First-principles data

DFT (r2SCAN) gives a Rh interstitial in monoclinic HfO$_2$ (P2$_1$/c) (total magnetic moment 1 μB for q = +2 and 0 μB for q = +1) (remark: the host also self-traps holes; such energies were too low in their lab check) a vertical photoluminescence energy for hole capture at charge +1 of 0.68 eV and a Franck-Condon photoionization energy for hole release from charge +2 of 2.46 eV.